Calculated properties

compound	symmetry	case	method	conduction band minimum below the vacuum level [eV]
ordered Mg0.2Cd0.4Hg0.4S	I-4m2, No. 119	(100) surface plane, 8.3 Å thick layer	r2SCAN+D4	4.39